First-principles data

NaSn2 (space group C2/m) by r2SCAN shifted to the HSE06 gap -> theoretical absorption onset energy minus bandgap 0.35 eV, energy at which direct absorption first reaches 10 per micrometre 0.73 eV, direct optical absorption coefficient α at λ = 589 nm 73 per μm, theoretical maximum power conversion efficiency of a 0.5 μm thick solar cell from direct absorption 0.5 %